We ran r²SCAN on cleavage on the (111) plane of FeAl (Pm-3m) (cut between atomic planes 0.82 Å apart, with Fe outermost on one side and Al on the other) (remark: a lower, probably false magnetic state was set aside) and found that its rigid decohesion energy at an opening of 1.05 Å is 3.386 J/m^2, its rigid decohesion energy at an opening of 1.4 Å is 4.434 J/m^2, its rigid decohesion energy at an opening of 1.9 Å is 5.462 J/m^2, its rigid decohesion energy at an opening of 2.6 Å is 6.270 J/m^2, its rigid decohesion energy at an opening of 3.6 Å is 6.718 J/m^2 and its unrelaxed W_sep at large separation is 6.874 J/m^2.
When the loss of one O atom from adsorbed OC(O)CHC(O)O to the Pt(111) surface, leaving OC(O)CHCO* and O* is calculated with harmonic transition-state theory on r2SCAN+rVV10//rev-vdW-DF2 (remark: the same calculation in rev-vdW-DF2 missed its lab check on barriers), the log10 of the forward rate constant in s⁻¹ at 200 °C is 1.2, the log10 of the forward rate constant in s⁻¹ at 300 °C is 3.3, the log10 of the forward rate constant in s⁻¹ at 400 °C is 4.8 and the log10(k_rev/s⁻¹) at 300 °C, per site at unit coverages is 3.0.
When solid Pt(C10H5F7NO)2 (C10H5F7NO has SMILES [O-]C(=Cc1ccccn1)C(F)(F)C(F)(F)C(F)(F)F) (molecular crystal, space group P21/c, 2 formula units per primitive cell, hypothetical packing copied from the Pd analogue) is calculated with rev-vdW-DF2 (remark: this method missed its lab check on differences between like compounds), the zero-point energy contribution to the sublimation enthalpy is -2.3 kJ/mol.
When interstitial Zn at the core of the 30° Shockley partial dislocation with Sb core atoms in cubic gallium antimonide (F-43m) (Burgers vector 1/6⟨112⟩, line along ⟨110⟩, glide plane (111), core structure: glide set, with its core atoms paired along the line, one defect per 17.3 Å of line) is calculated with HSE06 on r2SCAN geometries (remark: the same calculation in r2SCAN missed its lab check in Si; an electronic state is unsure), the binding energy to the dislocation in charge state 0 (positive = attractive) is 1.05 eV.
When a Si dangling bond (backed by two Si and one O) near the interface of HfSiO4 on Si(001) (0.6 Å into the Si from interface 2, the lower (001) face of Si against HfSiO4, total charge -1, reaction: Si-H + H in a bond of the channel → bare Si + H2) is calculated with HISS + transition-state theory with a kT/h prefactor (remark: one path at one site in one model; the bonds that change differ from those named; the same calculation in HSE06 missed its lab check), the log10(kf/s⁻¹) with zero-point energy correction at 125 °C is -5.1, the log10(kf/s⁻¹) with zero-point energy correction at 400 °C is 2.5, the decadic logarithm of the ZPVE-corrected rate constant of the reverse reaction in s⁻¹ at 125 °C is 5.8 and the decadic logarithm of the ZPVE-corrected rate constant of the reverse reaction in s⁻¹ at 400 °C is 8.9.
When the (N_Ge–C_Ge) defect complex in germanium (at the measured lattice, charge -2, spin 1/2, about C1 symmetry, nucleus: Ge with 3 Ge at 2.49 to 2.54 Å, 3.22 Å from the atom with the most spin) is calculated with PBEsol on HSE06 geometries (remark: probably depends on the cell's size), the net spin within the atom's Voronoi cell is 0.102 electrons.
When the gas-phase abstraction by CH3 from the ruthenium complex Ru(cymene)(chd), yielding Ru(cyclo[C(CH(CH2)(CH3))CHCHC(CH3)CHCH])(chd) and CH4 (chd: 1,3-cyclohexadiene, cymene: p-cymene) is calculated with transition-state theory with Eckart tunneling on ωB97M-V//ωB97X-D3(BJ) (remark: not checked against measurements), the log10 k at 100 °C (high-pressure limit, k in cm³ molecule⁻¹ s⁻¹) is -19.9, the log10 k at 200 °C (high-pressure limit, k in cm³ molecule⁻¹ s⁻¹) is -18.7, the log10 k at 300 °C (high-pressure limit, k in cm³ molecule⁻¹ s⁻¹) is -17.8 and the log10 k at 400 °C (high-pressure limit, k in cm³ molecule⁻¹ s⁻¹) is -17.1.
We ran transition-state theory with Eckart tunneling on CCSD(T)//ωB97X-D3(BJ) on Ru(NH2)F4 + NH3 → Ru(NH2)2F3 + HF (gas-phase protonolysis) (remark: the same calculation in ωB97M-V missed its lab check on rates; overstated, as the saddle lies below the reactants; its basis overbinds saddles with such heavy atoms, so the barrier is probably too low) and found that its log10 k at 100 °C (high-pressure limit, k in cm³ molecule⁻¹ s⁻¹) is -9.3, its log10 k at 200 °C (high-pressure limit, k in cm³ molecule⁻¹ s⁻¹) is -9.6, its log10 k at 300 °C (high-pressure limit, k in cm³ molecule⁻¹ s⁻¹) is -10.2 and its log10 k at 400 °C (high-pressure limit, k in cm³ molecule⁻¹ s⁻¹) is -10.6.
We ran r²SCAN on an O atom (bonded to 1 In and 3 Zn; 3.64 Å from the defect) at an O vacancy holding one H (charge +1; as H on metal; the missing O was bonded to 1 In and 3 Zn; nearest metals Zn at 1.9 Å, Zn at 1.9 Å, In at 2.4 Å, Zn at 2.8 Å and In at 3.0 Å) in a-In-Zn-O (cation ratio In:Zn = 1:2) (remark: not checked against measurements; a learned potential made the glass; includes a lasting rearrangement of the glass; without the cell's charged background, about 0.2 eV higher per unit of positive charge; with the core hole its sign may differ) and found that its initial-state oxygen 1s core-electron binding energy minus its mean value in the film without defects is 0.18 eV and its initial-state O 1s core-level binding energy shift relative to the same atom in the defect-free structure is -0.04 eV.
When ZnEt2 adsorbed on hydroxylated tetragonal SrTiO3(001), SrO-ended, with 3.3 OH that bridge two Sr and 3.3 lattice OH per nm² (coverage 0.83 per nm², intact) is calculated with HSE06-D3//r2SCAN+rVV10 (remark: not checked against measurements; the real surface's reconstruction is left out; the surface is metastable, as it has a lower form; a bond of the surface opens), the adsorption energy, defined as E(adsorbate/surface) − E(surface) − E(free adsorbate) is -1.86 eV.
When an In atom (with a share of the trapped electrons; neighbours O at 2.25, 2.26, 2.34, 2.34 and 2.43 Å; nearest metal Zn at 2.97 Å; 2.41 Å from the defect) at interstitial H (charge -1; as a hydroxyl; nearest metals Zn at 2.4 Å, In at 2.4 Å, Zn at 2.4 Å, In at 2.5 Å and Zn at 2.9 Å) in amorphous mixed oxide of indium, gallium and zinc in the atomic proportions 5:1:6 is calculated with HSE06 on r2SCAN geometries (remark: such values missed their lab check, which had only other elements; a learned potential made the glass; the structure isn't a minimum in HSE06; it may ionize in a larger cell; metals trap two of the electrons, and in HSE06 such forms are almost never as stable as charge +1), the ¹¹⁵In NMR quadrupolar coupling parameter C_Q is -180 MHz and the quadrupolar asymmetry is 0.22.
When an O atom (bonded to 2 In, 1 Ga and 1 Zn; 3.91 Å from the defect) at an O vacancy holding two H (charge 0; as two H on metals; the missing O was bonded to 2 In and 1 Zn; nearest metals Zn at 2.0 Å, In at 2.1 Å, Zn at 2.9 Å, In at 3.1 Å and Zn at 3.4 Å) in amorphous mixed oxide of indium, gallium and zinc in the atomic proportions 2:1:2 is calculated with HSE06 on r2SCAN geometries (remark: such values missed their lab check; a learned potential made the glass; includes a lasting rearrangement of the glass), the nuclear quadrupole coupling constant C_Q of ¹⁷O is -1.79 MHz.
When the reaction MoF5* + Si* -> MoF4* + SiF* on silicon-terminated Mo3Si(110) precovered with 8.9 Si/nm² (1.35 nm² cell) is calculated with r2SCAN+rVV10//rev-vdW-DF2 (remark: the same calculation in rev-vdW-DF2 missed its lab check on clean surfaces' barriers; the clean surface's value is doubtful; only an estimate, as no saddle converged), the transition-state energy relative to that on the clean surface, both referenced to the gas phase is 0.66 eV.
When the adsorbed product of the step OH* + MeOH → OMe* + H2O on ZnO(0001) (wurtzite, hydroxylated, 5.6 bridging OH/nm²) (coverage 0.92 per nm²) is calculated with r2SCAN on r2SCAN+rVV10 geometries (remark: the slab has an unscreened polarization field; the product may have lower forms), the adsorbate-induced VL shift vs. the surface before adsorption is 0.16 eV.
We ran r2SCAN+rVV10 on the reaction F* + BF2* → BF3 (ligand's removal by a reducing agent's fragment; following BF3 → BF2* + F*; the grafted B is bonded to three Ta of the surface) on Ta(110) clean surface (1.23 nm² cell) and found that its Bader charge of the reacting B atom at the transition state is 1.38 e.
We ran r2SCAN ΔSCF on r2SCAN+rVV10 geometries on a surface O atom (bonded to 3 Mo, and to Zr of the adsorbate; 0.2 Å above the adsorbate-free surface's top heavy atom; one of 2 alike) beside reacted Zr(NEtMe)4 (split into C9H24N3Zr (on Mo and O) and C3H8N (on Mo)) on Mo(110), with half a layer of O in threefold hollows (2×1) (coverage 0.55 per nm²) (remark: its lab check passed, but had no case like this; other products may be lower) and found that its EB(O 1s) (EF = 0, calibrated to one experimental line) is 530.46 eV.
We ran TASK on arsenic vacancy near the Al2O3/In0.5Ga0.5As(110) interface (7.1 Å into the In0.5Ga0.5As from interface 1, the upper (110) face of In0.5Ga0.5As against Al2O3, at a site bonded to 2 Ga + 2 In) (remark: one site in one model; a metastable level in HSE06; the same calculation in HSE06 missed its lab check) and found that its defect transition level (+1/0) above EV of In0.5Ga0.5As is 0.58 eV and its defect transition level (0/-1) above EV of In0.5Ga0.5As is 0.27 eV.
We ran r2SCAN on HSE06 geometries on the (N_i–Sc_Al) defect complex in aluminum nitride (charge 0, spin 1/2, about Cs symmetry, nucleus: N with 4 Al at 1.87 to 1.91 Å, 3.01 Å from the atom with the most spin, mean of 2 alike) (remark: in a test radical the isotropic part was over 25% off the all-electron value) and found that its isotropic hyperfine parameter A_iso of ¹⁴N is 3.45 MHz and its ¹⁴N dipolar HFCC A_dip (A∥ = A_iso + 2A_dip) is 0.81 MHz.
When Se_C in 4H-silicon carbide (4H polytype, charge +1, spin 1/2, on the hexagonal site of C, about Cs symmetry, nucleus: Se with 4 Si at 2.24 to 2.35 Å, part of the defect, 2.35 Å from the atom with the most spin) is calculated with PBEsol on HSE06 geometries (remark: the isotropic part lacks core polarization; in a test radical the isotropic part was over 25% off the all-electron value), the isotropic ⁷⁷Se hyperfine coupling constant is 293 MHz and the axial part b of the ⁷⁷Se hyperfine interaction (A∥ = a_iso + 2b) is 6.20 MHz.
We ran LAK on r2SCAN geometries on an H atom (neighbours Ga at 1.63 Å (which has 3 O), Zn at 1.84 Å (3 O); nearest O at 2.80 and 2.82 Å) at an O vacancy holding two H (charge 0; as two H on metals; the missing O was bonded to 1 In, 1 Ga and 2 Zn; nearest metals Ga at 1.8 Å, Zn at 2.1 Å, In at 2.4 Å, Zn at 2.6 Å and Ga at 3.3 Å) in amorphous In-Ga-Zn oxide (In:Ga:Zn = 1:1:4) (remark: such values missed their lab check, which had only other elements; a learned potential made the glass) and found that its nuclear quadrupole coupling constant C_Q of ²H is 0.065 MHz and its quadrupolar asymmetry is 0.37.
We ran RPBE ΔSCF on r2SCAN+rVV10 geometries on a Cl atom (in Cl4W; bonded to W, and to 2 Ru of the surface; Cl-W 2.57 Å, Cl-surface Ru 2.51 to 2.62 Å) of reacted WCl6 (split into Cl4W (on O and Ru) and 2 × Cl (on Ru)) on Ru(0001), with a quarter layer of O in hcp hollows (2×2) (coverage 0.99 per nm²) (remark: its lab check passed, but had no case like this; other products may be lower) and found that its EB(Cl 2p3/2) (EF = 0, calibrated to one experimental line) is 198.99 eV.
When an ordered monolayer of C6H6O (R-OH → RO* + H*, R = phenyl, H* on a surface anion) on bare rutile GeO2(110) is calculated with BEEF-vdW on rev-vdW-DF2 geometries (remark: this kind of calculation missed its lab check; sensitive to the slab's thickness; at one density or more, protons moved, so the layer isn't quite the equation's product), the grafting density giving the lowest per-molecule energy (of 2.8, 3.74 and 4.2) is 2.80 molecules/nm².
When Ta_S in free-standing monolayer 2H-WS2 is calculated with rev-vdW-DF2 (remark: a lower bound, as the guest's own compounds aren't counted; not checked against measurements), the neutral defect formation energy (W-rich, Ta from bcc Ta) is 4.09 eV and the neutral defect formation energy (S-rich, Ta from bcc Ta) is 5.33 eV.
We ran HSE06 on r2SCAN geometries on an O atom (bonded to 1 In, 1 Ga and 1 Zn; 3.84 Å from the defect) at an O vacancy holding one H (charge -1; as H on metal; the missing O was bonded to 1 In, 1 Ga and 2 Zn; nearest metals In at 1.6 Å, Ga at 1.6 Å, Zn at 2.5 Å, Ga at 2.9 Å and Zn at 2.9 Å) in amorphous mixed oxide of indium, gallium and zinc in the atomic proportions 1:1:2 (remark: such values missed their lab check; a learned potential made the glass; metals trap two of the electrons, and in HSE06 such forms are almost never as stable as charge +1) and found that its nuclear quadrupole coupling constant C_Q of ¹⁷O is 5.06 MHz.
When an O atom (neighbours In at 2.06 Å (which has 5 O), In at 2.07 Å (5 O), In at 2.14 Å (5 O); 1.8 Å from the defect) at an O vacancy with one H 3.2 Å away (charge 0; as H on metal; the missing O was bonded to 4 In; the metals nearest to the vacant site are In at 1.9 Å, In at 2.0 Å, In at 2.4 Å, In at 3.8 Å and In at 3.8 Å) in a-In-Ga-O (cation ratio In:Ga = 3:1) is calculated with HSE06 on r2SCAN geometries (remark: a learned potential made the glass; it may ionize in a larger cell; this form is never the stable one in HSE06), the local s spin magnetization inside the PAW sphere is 0.006 electrons and the p-electron spin moment of the atom within its PAW sphere is 0.029 electrons.
We ran binary-encounter-Bethe (BEB) theory on Hartree-Fock orbitals with an ωB97M-V threshold on gaseous ScO(OH) (name: hydroxooxoscandium) (remark: not checked against measurements) and found that its total cross section for ionization by electron impact at 10 eV is 0.0428 Å², its total cross section for ionization by electron impact at 12 eV is 0.471 Å² and its total cross section for ionization by electron impact at 15 eV is 1.50 Å².
We ran HSE on an F-decorated N dangling bond with two Si neighbours near the interface of Si3N4 on the polar surfaces of Al0.25Ga0.75N (4.6 Å into the amorphous Si3N4 from interface 2, the N face, (000-1), of Al0.25Ga0.75N against Si3N4) (remark: one site in one model; a metastable level; a lower structure may be missing; a nearby site is lower; a lower state of another sort isn't counted; the defect moves or rebonds away from this site; the carrier is trapped on other atoms nearby; this method missed its lab check) and found that its defect transition level (+1/0) above EV of Al0.25Ga0.75N is 1.41 eV.
When Hf_1 on Al(110) is calculated with r2SCAN+rVV10 (remark: the adatom is metastable, as it's lower once it enters or rearranges the surface), the d(ad–Al), shortest, most stable site is 2.72 Å, the had at the global-minimum site (zero at the clean surface's outermost atom) is 1.42 Å, the atoms-in-molecules (AIM) charge at the lowest-energy site is 0.29 e and the absolute Hirshfeld spin moment of the adatom at its most stable site is 0.00 μ_B.
When interstitial O in amorphous In-Zn oxide (In:Zn = 1:3) (at a site where it rests at charge 0 as a peroxide ion, with O bonded to Zn at 2.01 Å, Zn at 2.09 Å, In at 2.21 Å, and O bonded to Zn at 1.97 Å, In at 2.15 Å, Fermi level at the conduction band minimum, against ½O2) is calculated with DD-PBE0 (remark: a learned potential made the glass; not checked against measurements, and a related check on crystals missed; one site in one model), the E^f (q = 0) is 0.73 eV and the E^f (q = -2) is -0.80 eV.
We ran r2SCAN+rVV10 on the reaction O-H* + Al2Cl6 → O-Al2Cl5* + HCl (first ligand exchange) on hydroxylated α-Al2O3(0001) surface bearing 15.3 bridging OH per nm² (1.37 nm² cell) and found that its saddle-point distance R(H···Cl) of the bond formed in the reaction is 1.37 Å, its saddle-point distance R(Al···O) of the bond formed in the reaction is 1.81 Å, its TS bond length of the scissile O-H bond is 1.60 Å and its TS bond length of the scissile Al-Cl bond is 2.92 Å.
When vacancy-compensated Eu-doped ZrO2 (monoclinic, P21/c) with 12.5% Eu on cation sites and 3.12% vacancies on O sites (stress-free, one quasi-random Zr28Eu4O62 cell) is calculated with HSE (remark: not checked against measurements), the min(apc, bpc, cpc) is 5.202 Å, the intermediate pseudocubic lattice parameter is 5.236 Å and the largest pseudocubic lattice parameter is 5.356 Å.
When the etch step HCl(g) → Cl (on 3 Ni) + H (on 3 Ni) (HCl breaking its H-Cl bond) on clean Ni(111) surface (0.83 nm² cell) is calculated with RPBE//r2SCAN+rVV10 (remark: not checked against measurements), the energy of the product relative to the separated reactants is -1.07 eV.